{"compound": "gaseous GeCl2(OH2)", "system": "name: aquadichlorogermanium", "method": "r²SCAN-D4//ωB97X-D3(BJ)", "remark": "not checked against measurements", "IP_vert [eV]": 9.71, "IP_ad [eV]": 8.98, "AEA to a weakly bound anionic complex of fragments [eV]": 1.40, "VDE (anion optimizes to a loose complex of fragments) [eV]": 2.14}